Computed values

r2SCAN+SOC predicts that the neutral V(Al) defect (5-fold site) in Al₆Au₂Ba₂Si₃ (I4mm, tetragonal) (26-atom cell) has an average DOS within approximately ±0.4 eV of the Fermi level of 0.309 states/eV per atom.
HSE06 gives the neutral V(Zn) defect (next to 4 Se) in Hg₂Se₄TeZn₃ (R3m, rhombohedral) (40-atom cell) a calculated largest eigenvalue gap in the neighborhood of the Fermi level of 0.879 eV and a calculated E_LUMO − E_HOMO of 0.000 eV.
HSE06 gives a (11-20) film of W2Al (about 13 Å thick ({110} on the underlying cubic axes), with Ge for the outermost Al) an electron work function of 4.8 eV.
LDA predicts that the neutral V(N) defect (site 2 of 2) in CGa₄N₃Zr₈ (P-3m1, trigonal) (48-atom cell) has an average DOS within approximately ±0.4 eV of the Fermi level of 0.432 states/eV per atom.
HISS predicts that a free-standing 2D crystal of Pd₂SSeTe₂ (P3m1, trigonal) (3 layers) has a calculated E_gap of 0.0 eV.
PBEsol gives W5Ag2 (C2/m) a mean atomic volume of 16 Å³/atom.
r2SCAN+rVV10 gives the Si(Co) defect (12-fold site) in antiperovskite Co₄N (1 in 28) an average DOS within approximately ±0.4 eV of the Fermi level of 0.793 states/eV per atom, an electron spin polarization in an energy window around E_F of -74.04 %, a cell spin magnetic moment of 43.32 Bohr magnetons and a maximum local spin moment of 2.099 Bohr magnetons.
vdW-DF3-opt2 predicts that a neutral Si interstitial in Ca3Cu4Si2 (C2/m) (27-atom cell) has an average DOS within approximately ±0.4 eV of the Fermi level of 0.404 states/eV per atom.
vdW-DF predicts that the neutral V(Mo) defect in MoN₃W₂ (P-6m2, hexagonal) (24-atom cell, from the pure elements) (remark: doubtful: it includes the strain energy of another functional's geometry) has a ΔE_f of -2.0 eV.
HSE06 gives Au₂CuSn (R3m, rhombohedral) an average DOS within approximately ±0.4 eV of the Fermi level of 0.249 states/eV per atom.
r2SCAN+D4 gives a free-standing 2D crystal of SeTe₂ (P6₃mc, hexagonal) (4 layers) (remark: doubtful) an electron work function of 5.9 eV.
PBEsol+DMFT predicts that CoCu₂Pt (I4/mmm, tetragonal) has a long-time d-shell moment in the paramagnet (maximum over sites) of 1.659 Bohr magnetons and a largest equal-time local magnetic moment of any d shell of 1.876 Bohr magnetons.